Ru(0001) with 4.0 F/nm² on the terrace, etch step *RuF3 + *F → RuF4(g) (the Ru is an adatom, and takes F from the terrace), surface unit cell of 1.01 nm² by RPBE//r2SCAN+rVV10 (remark: not checked against measurements; a structure isn't fully relaxed) → E_rxn to the adsorbed product state 0.48 eV, reaction energy to the adsorbed product in its lowest form found 0.58 eV
zinc-blende GeSi, bismuth dopant on a silicon site, ordered structure, +1 charge state, electron-phonon scattering neglected by r2SCAN + T-matrix and Boltzmann transport (remark: this method missed its lab check on dopants that give free carriers; the real, disordered material conducts heat much less well) → defect concentration nd that lowers κL by 10% at room temperature 5.7e+17 per cm³, defect concentration nd that lowers κL by 50% at room temperature 2.6e+19 per cm³
amorphous SiO₂ film surface with an areal OH density of 4.1/nm², reaction O-H* + HfCpCl3 → O-HfCl3* + CpH (HfCpCl3 = trichloro(cyclopentadienyl)hafnium) at a full inhibitor layer of bis(dimethylamino)dimethylsilane (bound by SiMe2(NMe2)2 + H* → SiC4H12N* + C2H7N; 2.1 per nm²), 1.45 nm² surface unit cell by r2SCAN+rVV10 (remark: an unconfirmed saddle; one patch of a glass that a learned potential made; the slab has a lower form) → atoms-in-molecules (AIM) charge of the reacting O atom at the transition state -1.49 e, atoms-in-molecules (AIM) charge of the reacting H atom at the transition state 0.45 e, atoms-in-molecules (AIM) charge of the reacting Hf atom at the transition state 2.46 e, atoms-in-molecules (AIM) charge of the reacting C atom at the transition state -0.19 e
SiC in P6₃mc, hexagonal, one Ge atom replacing Si at a (6,2) stacking fault (double Shockley type) on the (0001) plane, 4H polytype, Zhdanov notation read toward the Si face, charge state 0, relative to the same defect at the bulk h site by PBEsol on rescaled r2SCAN geometries (VASP) (remark: not checked against measurements) → site energy E_site in cubic (ABC) stacking at a distance of 0.9 Å from the central plane of the fault in the anion-face direction 0.017 eV, segregation energy in a cubic-stacked layer 1.6 Å from the fault centre towards the cation face 0.017 eV